Calculated properties

MgPd₂Si (Cmcm) / DFT-r2SCAN / E_form -0.69 eV per atom
S₄N₂ (tetrasulphur dinitride) (P4₂nm) / DFT-HSE06 / calculated Eg (direct) 2.29 eV